hexagonal Co9Fe [P-6m2], nickel incorporated on the cobalt sublattice (site 5 of 5), 3.7% Ni by r2SCAN -> length of lattice vector a 2.476 angstrom, unit cell dimension c 20.31 angstrom, doped-site bond distance d_avg, averaged over the 12 nearest neighbours 2.485 angstrom, change in cell volume per atom -0.358 %
tetragonal NiPtW6 [P4/mmm], lithium incorporated on the nickel sublattice, 1 in 4 by r2SCAN -> length of lattice vector a 3.943 angstrom, unit cell dimension c 7.785 angstrom, doped-site bond distance d_avg, averaged over the 12 nearest neighbours 2.758 angstrom, change in cell volume per atom 0.286 %
monoclinic S3Sn2Tl2 [C2/c], germanium incorporated on the tin sublattice, 1 in 8 by r2SCAN -> length of lattice vector a 14.46 angstrom, lattice parameter b 8.105 angstrom, unit cell dimension c 7.090 angstrom, doped-site bond distance d_avg, averaged over the 4 nearest neighbours 2.659 angstrom, change in cell volume per atom -0.735 %
BaRh2P2 [I4/mmm], Ir substituting for Rh, 1 in 10 by r2SCAN -> length of lattice vector a 3.940 angstrom, unit cell dimension c 12.78 angstrom, doped-site bond distance d_avg, averaged over the 4 nearest neighbours 2.338 angstrom, change in cell volume per atom 0.052 %